Computed values

compound  theory  result
gas-phase insertion reaction of SiH2 with CuCl giving Cu(SiH2Cl)  ωB97X-D3(BJ)  Cu···Cl distance for the cleaved bond in the product 3.55 Å; Mayer bond order (MBO) of the cleaved Cu–Cl bond in the product 0.03; newly formed Cu–Si bond distance in the product 2.25 Å; Mayer bond order between the newly bonded Cu and Si atoms in the product 1.06; newly formed Si–Cl bond distance in the product 2.09 Å; Mayer bond order between the newly bonded Si and Cl atoms in the product 1.06
gaseous CuCl(PH3)  PBE0-D3(BJ)  distance from the central Cu to the ligand Cl atom 2.072 Å; distance from the central Cu to the ligand P atom 2.129 Å; IAO charge on the central Cu 0.52 e; net Bader charge on the Cu center 0.43 e